First-principles data

r²SCAN predicts that a MoSi2-type Ti₂Pd(001) slab [No. 139] (half a plane of Pd termination above Ti) has an isotropic surface stress f (tensile positive) of 2.4 N/m. r²SCAN predicts that a CeB₂C(101̄1) slab [No. 166] (half a plane of B₂C termination above Ce) has an isotropic surface stress f (tensile positive) of 0.3 N/m.